r2SCAN+rVV10 and r2SCAN gives triclinic ZnGa2Te2Se2 in P1, triclinic a most intense Raman peak of 125 cm^-1, a percentage contribution of the strongest mode to the total integrated Raman intensity of 47, an absolute Raman efficiency of the dominant peak of 5900 ×10⁻⁹ per cm per sr, a Raman scattering efficiency integrated over the whole spectrum of 13000 ×10⁻⁹ per cm per sr and an average ion-clamped dielectric constant of 8.04.
r2SCAN gives CaCu5-type LaCu5 a most intense Raman peak of 133 cm^-1.
r2SCAN predicts that triclinic Ca5Ge3O11 in P-1, triclinic has a most intense Raman peak of 764 cm^-1, a percentage contribution of the strongest mode to the total integrated Raman intensity of 19, an absolute Raman efficiency of the dominant peak of 55 ×10⁻⁹ per cm per sr, a Raman scattering efficiency integrated over the whole spectrum of 280 ×10⁻⁹ per cm per sr and an average ion-clamped dielectric constant of 3.16.
r2SCAN gives orthorhombic LiLa4AuO8 in Cmmm, orthorhombic a most intense Raman peak of 612 cm^-1, a percentage contribution of the strongest mode to the total integrated Raman intensity of 34, an absolute Raman efficiency of the dominant peak of 320 ×10⁻⁹ per cm per sr, a Raman scattering efficiency integrated over the whole spectrum of 940 ×10⁻⁹ per cm per sr and an average ion-clamped dielectric constant of 4.50.
r2SCAN predicts that SrSeO3 in P21/m has a most intense Raman peak of 808 cm^-1, a percentage contribution of the strongest mode to the total integrated Raman intensity of 38, an absolute Raman efficiency of the dominant peak of 280 ×10⁻⁹ per cm per sr, a Raman scattering efficiency integrated over the whole spectrum of 720 ×10⁻⁹ per cm per sr and an average ion-clamped dielectric constant of 3.24.
r2SCAN gives orthorhombic SrAg2GeS4 in I222, orthorhombic a most intense Raman peak of 358 cm^-1, a percentage contribution of the strongest mode to the total integrated Raman intensity of 49, an absolute Raman efficiency of the dominant peak of 2900 ×10⁻⁹ per cm per sr, a Raman scattering efficiency integrated over the whole spectrum of 5900 ×10⁻⁹ per cm per sr and an average ion-clamped dielectric constant of 6.08.
r2SCAN predicts that monoclinic BaSn2O3 in C2, monoclinic has a most intense Raman peak of 50 cm^-1, a percentage contribution of the strongest mode to the total integrated Raman intensity of 24, an absolute Raman efficiency of the dominant peak of 1000 ×10⁻⁹ per cm per sr, a Raman scattering efficiency integrated over the whole spectrum of 4100 ×10⁻⁹ per cm per sr and an average ion-clamped dielectric constant of 4.98.
r2SCAN+rVV10 and r2SCAN gives Tl2ZnI4 in P21 a most intense Raman peak of 127 cm^-1, a percentage contribution of the strongest mode to the total integrated Raman intensity of 36, an absolute Raman efficiency of the dominant peak of 610 ×10⁻⁹ per cm per sr, a Raman scattering efficiency integrated over the whole spectrum of 1700 ×10⁻⁹ per cm per sr and an average ion-clamped dielectric constant of 4.96.
r2SCAN+rVV10 and r2SCAN predicts that gamma-indium(III) selenide has a most intense Raman peak of 147 cm^-1, a percentage contribution of the strongest mode to the total integrated Raman intensity of 46, an absolute Raman efficiency of the dominant peak of 4800 ×10⁻⁹ per cm per sr, a Raman scattering efficiency integrated over the whole spectrum of 10000 ×10⁻⁹ per cm per sr and an average ion-clamped dielectric constant of 6.81. When In2Se3 (phase not stated) is measured, the electronic permittivity is 9.53.
r2SCAN predicts that Ca2SiB2O7 in P-421m has a most intense Raman peak of 929 cm^-1, a percentage contribution of the strongest mode to the total integrated Raman intensity of 20, an absolute Raman efficiency of the dominant peak of 9.6 ×10⁻⁹ per cm per sr, a Raman scattering efficiency integrated over the whole spectrum of 49 ×10⁻⁹ per cm per sr and an average ion-clamped dielectric constant of 2.99.
r2SCAN predicts that orthorhombic KCu2NbS4 in Ama2, orthorhombic has a most intense Raman peak of 408 cm^-1, a percentage contribution of the strongest mode to the total integrated Raman intensity of 20, an absolute Raman efficiency of the dominant peak of 740 ×10⁻⁹ per cm per sr, a Raman scattering efficiency integrated over the whole spectrum of 3600 ×10⁻⁹ per cm per sr and an average ion-clamped dielectric constant of 5.01.
r2SCAN gives monoclinic ordered Hg0.5Zn0.5S in Cm, monoclinic a most intense Raman peak of 65 cm^-1, a percentage contribution of the strongest mode to the total integrated Raman intensity of 28, an absolute Raman efficiency of the dominant peak of 760 ×10⁻⁹ per cm per sr, a Raman scattering efficiency integrated over the whole spectrum of 2700 ×10⁻⁹ per cm per sr and an average ion-clamped dielectric constant of 7.09.
r2SCAN predicts that orthorhombic Ge2ON2 in Cmc2_1, orthorhombic has a most intense Raman peak of 211 cm^-1, a percentage contribution of the strongest mode to the total integrated Raman intensity of 61, an absolute Raman efficiency of the dominant peak of 320 ×10⁻⁹ per cm per sr, a Raman scattering efficiency integrated over the whole spectrum of 530 ×10⁻⁹ per cm per sr and an average ion-clamped dielectric constant of 3.83.
r2SCAN predicts that monoclinic ZnGa2Se2S2 in C2, monoclinic has a most intense Raman peak of 137 cm^-1, a percentage contribution of the strongest mode to the total integrated Raman intensity of 27, an absolute Raman efficiency of the dominant peak of 820 ×10⁻⁹ per cm per sr, a Raman scattering efficiency integrated over the whole spectrum of 3000 ×10⁻⁹ per cm per sr and an average ion-clamped dielectric constant of 6.11.
r2SCAN+rVV10 and r2SCAN gives orthorhombic lead chloride iodide in Pnma, orthorhombic a most intense Raman peak of 63 cm^-1, a percentage contribution of the strongest mode to the total integrated Raman intensity of 44, an absolute Raman efficiency of the dominant peak of 1600 ×10⁻⁹ per cm per sr, a Raman scattering efficiency integrated over the whole spectrum of 3600 ×10⁻⁹ per cm per sr and an average ion-clamped dielectric constant of 6.62.
r2SCAN gives PtSiS in Pca21 a most intense Raman peak of 378 cm^-1, a percentage contribution of the strongest mode to the total integrated Raman intensity of 22, an absolute Raman efficiency of the dominant peak of 1400 ×10⁻⁹ per cm per sr, a Raman scattering efficiency integrated over the whole spectrum of 6000 ×10⁻⁹ per cm per sr and an average ion-clamped dielectric constant of 13.57.
r2SCAN+rVV10 and r2SCAN predicts that beta-silver tetraiodomercurate has a most intense Raman peak of 118 cm^-1, a percentage contribution of the strongest mode to the total integrated Raman intensity of 53, an absolute Raman efficiency of the dominant peak of 3300 ×10⁻⁹ per cm per sr, a Raman scattering efficiency integrated over the whole spectrum of 6200 ×10⁻⁹ per cm per sr and an average ion-clamped dielectric constant of 5.24.
r2SCAN gives Al(OH)3 in P212121 a most intense Raman peak of 3226 cm^-1, a percentage contribution of the strongest mode to the total integrated Raman intensity of 41, an absolute Raman efficiency of the dominant peak of 110 ×10⁻⁹ per cm per sr, a Raman scattering efficiency integrated over the whole spectrum of 270 ×10⁻⁹ per cm per sr and an average ion-clamped dielectric constant of 2.70.
r2SCAN gives cubic ordered Cd0.25Zn0.75S in P-43m, cubic a most intense Raman peak of 71 cm^-1, a percentage contribution of the strongest mode to the total integrated Raman intensity of 42, an absolute Raman efficiency of the dominant peak of 78 ×10⁻⁹ per cm per sr, a Raman scattering efficiency integrated over the whole spectrum of 190 ×10⁻⁹ per cm per sr and an average ion-clamped dielectric constant of 5.46.
r2SCAN+rVV10 and r2SCAN predicts that defect chalcopyrite CdIn2Te4 in I-4 has a most intense Raman peak of 98 cm^-1, a percentage contribution of the strongest mode to the total integrated Raman intensity of 61, an absolute Raman efficiency of the dominant peak of 15000 ×10⁻⁹ per cm per sr, a Raman scattering efficiency integrated over the whole spectrum of 25000 ×10⁻⁹ per cm per sr and an average ion-clamped dielectric constant of 8.45.
r2SCAN predicts that CaBi2O6 in P-31m has a most intense Raman peak of 578 cm^-1, a percentage contribution of the strongest mode to the total integrated Raman intensity of 85, an absolute Raman efficiency of the dominant peak of 1200 ×10⁻⁹ per cm per sr, a Raman scattering efficiency integrated over the whole spectrum of 1400 ×10⁻⁹ per cm per sr and an average ion-clamped dielectric constant of 4.28.
r2SCAN gives orthorhombic MgBeO2 in Pna2_1, orthorhombic a most intense Raman peak of 536 cm^-1, a percentage contribution of the strongest mode to the total integrated Raman intensity of 16, an absolute Raman efficiency of the dominant peak of 5.3 ×10⁻⁹ per cm per sr, a Raman scattering efficiency integrated over the whole spectrum of 34 ×10⁻⁹ per cm per sr and an average ion-clamped dielectric constant of 2.89.
r2SCAN+rVV10 and r2SCAN gives tetragonal Na2ZnGe2Se6 in I4/mcm, tetragonal a most intense Raman peak of 212 cm^-1, a percentage contribution of the strongest mode to the total integrated Raman intensity of 48, an absolute Raman efficiency of the dominant peak of 6500 ×10⁻⁹ per cm per sr, a Raman scattering efficiency integrated over the whole spectrum of 14000 ×10⁻⁹ per cm per sr and an average ion-clamped dielectric constant of 5.78.
r2SCAN predicts that orthorhombic BaTiOF4 in Pbcm, orthorhombic has a most intense Raman peak of 509 cm^-1, a percentage contribution of the strongest mode to the total integrated Raman intensity of 17, an absolute Raman efficiency of the dominant peak of 62 ×10⁻⁹ per cm per sr, a Raman scattering efficiency integrated over the whole spectrum of 360 ×10⁻⁹ per cm per sr and an average ion-clamped dielectric constant of 3.01.